Calculated properties

reaction Co(tmeda)(C2H5)Cl* → Co(tmeda)Cl* + C2H5* on Al/Co-terminated CoAl(110), tmeda: tetramethylethylenediamine by harmonic transition-state theory on r2SCAN+rVV10//rev-vdW-DF2 (remark: the same calculation in rev-vdW-DF2 missed its lab check on barriers; the energy of spin polarization is rev-vdW-DF2's; the program warned about an electronic state; may be too high, as its change with spin is borrowed; a lower path, on which other bonds change too, may exist; no saddle, as the path falls straight to the products; the slab's lower magnetic state isn't used) -> 200 °C forward rate constant, log10(k/s⁻¹) 7.4, 300 °C forward rate constant, log10(k/s⁻¹) 8.5, 400 °C forward rate constant, log10(k/s⁻¹) 9.2
dissociation of adsorbed CH3CH(CH3)CH2CH(CH3)CH3 into adsorbed CH3CH(CH3)CH2C(CH3)CH3 and H on Ru(10-11) by harmonic transition-state theory on r2SCAN+rVV10//rev-vdW-DF2 (remark: the same calculation in rev-vdW-DF2 missed its lab check on barriers) -> 200 °C forward rate constant, log10(k/s⁻¹) 6.6, 300 °C forward rate constant, log10(k/s⁻¹) 7.7, 400 °C forward rate constant, log10(k/s⁻¹) 8.5, log10 kb (s⁻¹ per site, unit coverages) at 300 °C 5.7, log10 of the reactive sticking coefficient at 300 °C -0.2
the reaction CH2CH* → CH2C* + H* on Rh(111) by harmonic transition-state theory on rev-vdW-DF2 (remark: this method missed its lab check on barriers) -> 200 °C forward rate constant, log10(k/s⁻¹) 12.3, 300 °C forward rate constant, log10(k/s⁻¹) 12.5, 400 °C forward rate constant, log10(k/s⁻¹) 12.6, log10 kb (s⁻¹ per site, unit coverages) at 300 °C 7.7
surface reaction CH3C(C)(CH3)NH2_ads → CH3C(C)CH3_ads + NH2_ads over Ir(111) by harmonic transition-state theory on optB88-vdW//rev-vdW-DF2 (remark: the same calculation in rev-vdW-DF2 missed its lab check on barriers) -> 200 °C forward rate constant, log10(k/s⁻¹) 6.3, 300 °C forward rate constant, log10(k/s⁻¹) 7.8, 400 °C forward rate constant, log10(k/s⁻¹) 8.9, log10 kb (s⁻¹ per site, unit coverages) at 300 °C 5.0
dissociation of adsorbed CN into C* and N* on Mo(110) by harmonic transition-state theory on RPBE//rev-vdW-DF2 -> 200 °C forward rate constant, log10(k/s⁻¹) -1.4, 300 °C forward rate constant, log10(k/s⁻¹) 1.2, 400 °C forward rate constant, log10(k/s⁻¹) 3.0, log10 kb (s⁻¹ per site, unit coverages) at 300 °C -3.0
reaction Mo((CH3)3CN)(N(CH3)2)* → Mo(N(CH3)2)* + (CH3)3CN* on Si-terminated hexagonal MoSi2(10-11) by harmonic transition-state theory on optB88-vdW//rev-vdW-DF2 (remark: the same calculation in rev-vdW-DF2 missed its lab check on barriers; the saddle has no imaginary mode on a rigid slab) -> 200 °C forward rate constant, log10(k/s⁻¹) 12.3, 300 °C forward rate constant, log10(k/s⁻¹) 12.7, 400 °C forward rate constant, log10(k/s⁻¹) 13.0, log10 kb (s⁻¹ per site, unit coverages) at 300 °C 7.2
reaction Co(Me-amd)* + H* → Co* + HMe-amd* on Co/Si-terminated CoSi(100), HMe-amd: N,N'-dimethylacetamidine, Me-amd: N,N'-dimethylacetamidinate by harmonic transition-state theory on rev-vdW-DF2 (remark: this method missed its lab check on barriers; the saddle is only one stage's, and another may be higher; DFT didn't follow the whole path) -> log10 of the forward reaction rate per site in s⁻¹ at unit coverages and 200 °C -3.2, log10 of the forward reaction rate per site in s⁻¹ at unit coverages and 300 °C -0.3, log10 of the forward reaction rate per site in s⁻¹ at unit coverages and 400 °C 1.8, log10 kb (s⁻¹ per site, unit coverages) at 300 °C 8.0
dissociation of adsorbed CH into C* and H* on Co(0001) by harmonic transition-state theory on RPBE//rev-vdW-DF2 -> 200 °C forward rate constant, log10(k/s⁻¹) 1.6, 300 °C forward rate constant, log10(k/s⁻¹) 3.6, 400 °C forward rate constant, log10(k/s⁻¹) 5.1, log10 kb (s⁻¹ per site, unit coverages) at 300 °C 7.0
the reaction H2O* → OH* + H* on Al/Ni-terminated NiAl(110) precovered with 10.7 O per nm², 0.94 nm² cell by harmonic transition-state theory on optB88-vdW//rev-vdW-DF2 (remark: the same calculation in rev-vdW-DF2 missed its lab check on clean surfaces' barriers; the surface itself rearranges; the barrier may be too high, as the path starts above the reactants' lowest state) -> 200 °C forward rate constant, log10(k/s⁻¹) 2.5, 300 °C forward rate constant, log10(k/s⁻¹) 4.3, 400 °C forward rate constant, log10(k/s⁻¹) 5.6
dissociation of adsorbed CH2CHCC into adsorbed CHCHCC and H on Cu(111) by harmonic transition-state theory on r2SCAN+rVV10//rev-vdW-DF2 (remark: the same calculation in rev-vdW-DF2 missed its lab check on barriers) -> 200 °C forward rate constant, log10(k/s⁻¹) 3.2, 300 °C forward rate constant, log10(k/s⁻¹) 4.7, 400 °C forward rate constant, log10(k/s⁻¹) 5.8, log10 kb (s⁻¹ per site, unit coverages) at 300 °C 6.5